First-principles data

formula & system & method & remark & stable charge state q for E$_{F}$ = E$_{V}$ (Ge) [e] & q(E$_{F}$ = E$_{C}$), Ge [e] \\
\hline
near-interface Ge vacancy in GeO$_{2}$/Ge(001) & 0.9 Å into the Ge from interface 1, at a site bonded to 2 Ge + 2 O & TASK & one site in one model; shallow levels aren't counted; the defect moves or rebonds away from this site; includes a wider rearrangement of the stack & 0.00 & -2 \\
Ge vacancy near the Si(001)/pseudomorphic Ge interface & 0.7 Å into the Ge from interface 1, at a site bonded to 2 Ge + 2 Si & HSE06 & one site in one model; shallow levels aren't counted & 0.00 & -2 \\